DFT results

DFT-LDA gives HgMnTe2 (P-4m2) (+1.5% biaxial strain in the (001) plane, other dimensions held) a highest spin magnetic moment among all atomic sites of 3.957 μB, an E_strained − E_unstrained of 4.140 meV per atom and an avg. in-plane stress (+ = tension) of 1.407 GPa.
SCAN predicts that CuPt-ordered InGaAs2 (#160) (remark: doubtful: it includes the strain energy of another functional's geometry) has a relative total energy (Cm phase taken as zero) of 14.64 meV per atom.